Calculated properties

crystal  case  theory  remark  energy barrier from the adsorbed reactants to the transition state [eV]  relative TS energy (separated reactants = 0) [eV]  backward barrier from the surface-bound products [eV]  maximum energy increase from any state to any later state along the reaction path, counting desorption [eV]
Si(111), with one H on each top Si atom  etch step (*Si)SiF3 + HCl(g) → *SiH + SiClF3(g) (HCl breaking the last Si-Si back bond), 1.15 nm² cell  HSE06-D3(BJ)//r2SCAN+rVV10 with a CCSD(T) cluster correction  r2SCAN+rVV10 missed its lab check on barriers  2.02  1.83  2.69  2.02